Calculated properties

compound & system & method & remark & result \\
\hline
gaseous WS2 & name: tungsten disulfide & binary-encounter-Bethe (BEB) theory on G0W0 levels//ωB97X-D3(BJ) & not checked against measurements; a ground state's spin is unsure & Maxwell-averaged electron ionisation rate coefficient ⟨σv⟩ at Te = 2 eV 8.3e-16 m³/s; Maxwell-averaged electron ionisation rate coefficient ⟨σv⟩ at Te = 3 eV 5.6e-15 m³/s; Maxwell-averaged electron ionisation rate coefficient ⟨σv⟩ at Te = 5 eV 3e-14 m³/s; Maxwell-averaged electron ionisation rate coefficient ⟨σv⟩ at Te = 10 eV 1.3e-13 m³/s \\
gaseous Al(AsH3) & name: (arsine)aluminium & binary-encounter-Bethe (BEB) theory on G0W0 levels//ωB97X-D3(BJ) & not checked against measurements & Maxwell-averaged electron ionisation rate coefficient ⟨σv⟩ at Te = 2 eV 3.1e-15 m³/s; Maxwell-averaged electron ionisation rate coefficient ⟨σv⟩ at Te = 3 eV 1.2e-14 m³/s; Maxwell-averaged electron ionisation rate coefficient ⟨σv⟩ at Te = 5 eV 4e-14 m³/s; Maxwell-averaged electron ionisation rate coefficient ⟨σv⟩ at Te = 10 eV 1.3e-13 m³/s \\
gaseous Ru(PhEt)(cod) & name: (1,5-cyclooctadiene)(ethylbenzene)ruthenium & binary-encounter-Bethe (BEB) theory on Hartree-Fock orbitals with an ωB97M-V threshold & not checked against measurements & Maxwell-averaged electron ionisation rate coefficient ⟨σv⟩ at Te = 2 eV 2.4e-15 m³/s \\
gaseous Cu(thd)2 & name: bis(2,2,6,6-tetramethyl-3,5-heptanedionato)copper & binary-encounter-Bethe (BEB) theory on Hartree-Fock orbitals with an ωB97M-V threshold & not checked against measurements & Maxwell-averaged electron ionisation rate coefficient ⟨σv⟩ at Te = 2 eV 1e-15 m³/s; Maxwell-averaged electron ionisation rate coefficient ⟨σv⟩ at Te = 3 eV 8.6e-15 m³/s; Maxwell-averaged electron ionisation rate coefficient ⟨σv⟩ at Te = 5 eV 6.2e-14 m³/s; Maxwell-averaged electron ionisation rate coefficient ⟨σv⟩ at Te = 10 eV 3.6e-13 m³/s \\
gaseous Hf(OMe)4(NCMe) & name: (acetonitrile)tetramethoxohafnium & binary-encounter-Bethe (BEB) theory on G0W0 levels//ωB97X-D3(BJ) & not checked against measurements & Maxwell-averaged electron ionisation rate coefficient ⟨σv⟩ at Te = 2 eV 8.7e-16 m³/s; Maxwell-averaged electron ionisation rate coefficient ⟨σv⟩ at Te = 3 eV 6.6e-15 m³/s; Maxwell-averaged electron ionisation rate coefficient ⟨σv⟩ at Te = 5 eV 4.2e-14 m³/s; Maxwell-averaged electron ionisation rate coefficient ⟨σv⟩ at Te = 10 eV 2.1e-13 m³/s \\